Simulation summary

Task: estimate the DFT (r2SCAN) result for Hg3SnTe3S in Cm.
Answer: ⟨dNN⟩ (Hg site, 6-fold coordination) 3.084 Å

Task: estimate the DFT (r2SCAN) result for PbHgSSe in P2/m.
Answer: ⟨dNN⟩ (Hg site, 6-fold coordination) 2.931 Å

Task: estimate the DFT (r2SCAN) result for Pb2HgSnTe4 in P2/m.
Answer: ⟨dNN⟩ (Hg site, 6-fold coordination) 3.132 Å

Task: estimate the DFT (r2SCAN) result for SnHg5S3TeSe2 in Cm.
Answer: ⟨dNN⟩ (Hg site, 6-fold coordination) 2.984 Å